Task: estimate the PET-OMat-S (machine-learned potential) result for Co4PtNi (P6/mmm) (at 6 GPa).
Answer: lowest optical phonon frequency at Γ (imaginary shown as negative) 85.81 cm^-1

Q: What does r²SCAN give for GaAl2N3 (P3m1) (+2% biaxial strain in the (0001) plane)?
A: The lowest optical phonon frequency at Γ (imaginary shown as negative) is 152.3 cm^-1, the average lattice thermal conductivity at 300 K is 114.1 W m⁻¹ K⁻¹, the lattice contribution to the thermal conductivity normal to the c axis at 300 K is 135.7 W m⁻¹ K⁻¹, the c-axis component of the lattice thermal conductivity tensor at 300 K is 71.01 W m⁻¹ K⁻¹ and the mean κ_lat of the monoisotopic crystal at T = 300 K is 120.1 W m⁻¹ K⁻¹.

Task: estimate the MACE-MPA-0 (machine-learned potential) result for ordered Ta0.8Nb0.2 (R-3m).
Answer: lowest optical phonon frequency at Γ (imaginary shown as negative) 93.75 cm^-1

Task: estimate the GGA-PBEsol result for Al4InP2Sb3 (R3m).
Answer: lowest optical phonon frequency at Γ (imaginary shown as negative) 29.76 cm^-1, average lattice thermal conductivity at 300 K 9.679 W m⁻¹ K⁻¹, lattice contribution to the thermal conductivity normal to the c axis at 300 K 12.90 W m⁻¹ K⁻¹ and mean κ_lat of the monoisotopic crystal at T = 300 K 9.757 W m⁻¹ K⁻¹